Computed values

Task: estimate the RPBE result for the (0001) facet of CuLi<sub>2</sub>P [P6<sub>3</sub>/mmc].
Answer: adsorption energy of whole H2O in RPBE -0.40 eV

Task: estimate the RPBE result for the (201) facet of Ga<sub>6</sub>La [C2/m].
Answer: adsorption energy of whole H2O in RPBE -0.48 eV